We ran r2SCAN on a Zn atom (bonded to 4 O; 2.74 Å from the defect) at an O vacancy (charge +2; the missing O was bonded to 3 Ga; nearest metals Ga at 1.9 Å, Ga at 1.9 Å, Ga at 2.4 Å, Zn at 2.7 Å and Zn at 3.1 Å) in a-InGaZnO (In:Ga:Zn = 1:3:2) (remark: not checked against measurements; a learned potential made the glass; without the cell's charged background, about 0.2 eV higher per unit of positive charge; with the core hole its sign may differ) and found that its initial-state Zn 1s binding-energy shift (relative to its element's mean in the defect-free film) is 0.72 eV and its initial-state Zn 1s binding-energy shift (relative to the same atom without the defect) is 0.65 eV.

We ran r2SCAN on a Zn atom (bonded to 5 O; 3.68 Å from the defect) at interstitial H (charge +1; as a hydroxyl; nearest metals In at 2.6 Å, Zn at 2.6 Å, In at 2.6 Å, Ga at 2.7 Å and Zn at 2.9 Å) in InGaZnO4 (amorphous, quench rate = 3 K/ps) (remark: not checked against measurements; a learned potential made the glass; includes a lasting rearrangement of the glass; without the cell's charged background, about 0.2 eV higher per unit of positive charge; with the core hole its sign may differ) and found that its initial-state Zn 1s binding-energy shift (relative to its element's mean in the defect-free film) is -0.24 eV and its initial-state Zn 1s binding-energy shift (relative to the same atom without the defect) is 0.03 eV.

When a Zn atom (bonded to 4 O; 3.96 Å from the defect) at interstitial H (charge +1; as a hydroxyl; nearest metals Zn at 2.3 Å, Ga at 2.4 Å, Zn at 2.9 Å, Zn at 3.0 Å and In at 3.0 Å) in a-InGaZnO (In:Ga:Zn = 2:1:1) is calculated with r2SCAN (remark: not checked against measurements; a learned potential made the glass; the structure isn't a minimum in HSE06; without the cell's charged background, about 0.2 eV higher per unit of positive charge; with the core hole its sign may differ), the initial-state Zn 1s binding-energy shift (relative to its element's mean in the defect-free film) is -0.50 eV and the initial-state Zn 1s binding-energy shift (relative to the same atom without the defect) is -0.03 eV.

When a Zn atom (bonded to 4 O; 3.98 Å from the defect) at an O vacancy (charge +2; the missing O was bonded to 4 Zn; nearest metals Zn at 2.3 Å, Zn at 2.7 Å, Zn at 2.8 Å, Zn at 3.4 Å and Zn at 3.7 Å) in amorphous gallium zinc oxide with an atomic Ga:Zn ratio of 1:5 is calculated with r2SCAN (remark: not checked against measurements; a learned potential made the glass; without the cell's charged background, about 0.2 eV higher per unit of positive charge; with the core hole its sign may differ), the initial-state Zn 1s binding-energy shift (relative to its element's mean in the defect-free film) is 0.18 eV and the initial-state Zn 1s binding-energy shift (relative to the same atom without the defect) is -0.06 eV.

When a Zn atom (with a share of the trapped electrons; neighbours O at 1.92, 2.03 and 2.11 Å; nearest metal In at 2.56 Å; 1.76 Å from the defect) at an O vacancy holding one H (charge -1; as H on metal; the missing O was bonded to 2 In and 2 Zn; nearest metals Zn at 1.8 Å, In at 2.0 Å, Zn at 2.3 Å, In at 2.7 Å and In at 3.7 Å) in amorphous In-Ga-Zn oxide (In:Ga:Zn = 5:1:6) is calculated with r2SCAN (remark: not checked against measurements; a learned potential made the glass; it may ionize in a larger cell; metals trap two of the electrons, and in HSE06 such forms are almost never as stable as charge +1; without the cell's charged background, about 0.2 eV higher per unit of positive charge; with the core hole its sign may differ), the initial-state Zn 1s binding-energy shift (relative to its element's mean in the defect-free film) is 0.63 eV and the initial-state Zn 1s binding-energy shift (relative to the same atom without the defect) is 0.62 eV.

When a Zn atom (bonded to 4 O; 3.44 Å from the defect) at interstitial H (charge -1; as H on metal; nearest metals Zn at 1.6 Å, Zn at 1.7 Å, Zn at 2.7 Å, Zn at 2.7 Å and Zn at 2.8 Å) in amorphous In-Zn oxide (In:Zn = 1:5) is calculated with r2SCAN (remark: not checked against measurements; a learned potential made the glass; usually not the lowest form at this charge; without the cell's charged background, about 0.2 eV higher per unit of positive charge; with the core hole its sign may differ), the initial-state Zn 1s binding-energy shift (relative to its element's mean in the defect-free film) is 0.14 eV and the initial-state Zn 1s binding-energy shift (relative to the same atom without the defect) is 0.07 eV.

We ran r2SCAN on a Zn atom (bonded to 5 O; 3.79 Å from the defect) at an O vacancy (charge 0; the missing O was bonded to 1 In and 3 Zn; nearest metals Zn at 1.7 Å, In at 1.9 Å, Zn at 1.9 Å, Zn at 2.2 Å and Zn at 3.0 Å) in amorphous indium zinc oxide with an atomic In:Zn ratio of 1:3 (remark: not checked against measurements; a learned potential made the glass; it may ionize in a larger cell; with the core hole its sign may differ) and found that its initial-state Zn 1s binding-energy shift (relative to its element's mean in the defect-free film) is -0.20 eV and its initial-state Zn 1s binding-energy shift (relative to the same atom without the defect) is -0.05 eV.

We ran r2SCAN on a Zn atom (bonded to 5 O; 2.66 Å from the defect) at interstitial H (charge +1; as a hydroxyl; nearest metals Zn at 2.5 Å, Zn at 2.7 Å, In at 2.7 Å, Zn at 2.7 Å and Ga at 2.8 Å) in a-InGaZnO (In:Ga:Zn = 1:3:6) (remark: not checked against measurements; a learned potential made the glass; includes a lasting rearrangement of the glass; without the cell's charged background, about 0.2 eV higher per unit of positive charge; with the core hole its sign may differ) and found that its initial-state Zn 1s binding-energy shift (relative to its element's mean in the defect-free film) is -0.35 eV and its initial-state Zn 1s binding-energy shift (relative to the same atom without the defect) is 0.24 eV.